Simulation summary

tetragonal CuBe₂GaS₄ (I4̄2m, no. 121), Li-on-Be substitution (Li(Be)) by r2SCAN, against HSE06's band edges -> ionization energy of the deepest defect level, measured from the nearer band edge 0.47 eV, depth of the impurity acceptor level above the top of the valence band 0.47 eV
rhombohedral CdInPSe (R3m, no. 160), Na-on-Cd substitution (Na(Cd)) by r2SCAN+rVV10, against HSE06's band edges -> ionization energy of the deepest defect level, measured from the nearer band edge 0.40 eV, depth of the impurity acceptor level above the top of the valence band 0.40 eV
monoclinic Pb₂Ti₃O₈ (C2/m, no. 12), H interstitial defect (Hᵢ) by r2SCAN+rVV10, against HSE06's band edges -> ionization energy of the deepest defect level, measured from the nearer band edge 0.54 eV, donor transition level below the conduction band minimum 0.54 eV, acceptor ionization energy 2.28 eV, H⁺ interstitial formation energy at the top of the valence band (chemical potential from H₂ gas) -0.80 eV
tetragonal Al₂BiP (I4̄2d, no. 122), Mg interstitial defect (Mgᵢ) by r2SCAN+rVV10, against HSE06's band edges -> ionization energy of the deepest defect level, measured from the nearer band edge 0.14 eV